cubic BAs (F-43m), Zr migration by the interstitial mechanism, path: the lowest for long-range travel, charge 0 / r2SCAN (remark: a doubtful electronic state; it may have changed its form; not checked against measurements) / migration energy at -1% strain under uniaxial stress along [110], most favorable orientation 2.392 eV / migration energy at +1% strain under uniaxial stress along [110], most favorable orientation 2.264 eV